Computed values

Calculations on gold monosulfide (C2/m) (temperature: 600, bands: hse06, carriers: holes, doping: 19) with perturbation theory (r²SCAN) yield an electronic permittivity, as AMSET was given it of 11.0. Calculations on KBa2VMo2O9 (P-3m1) with SCAN yield a largest atomic moment of 1.45 μB, a magnetisation of 0.00 T, a size of the spin polarisation at Fermi level of 0.00 % and a lead of parallel spins over the best other order of -22 meV per magnetic atom. With r²SCAN+rVV10, we obtain for Pb3Hf2O9F2 (C2/c) a bulk modulus of 103 GPa. With DFT (r2SCAN), we obtain for Zn19Ta14Te18S4 (P-4m2) a net magnetic moment of 0.00 μB per atom.